DFT results

HISS+SOC gives the Ca-Zn-Ga compound CaZn3Ga in I4mm, no. 107 a density of states within about 0.2 eV of the Fermi energy of 0.312 states/eV per atom. LDA predicts that Cu2HgPbS4 (copper mercury lead sulfide) in I-42m, no. 121 (at 3 GPa) has a density of states within about 0.2 eV of the Fermi energy of 0.239 states/eV per atom.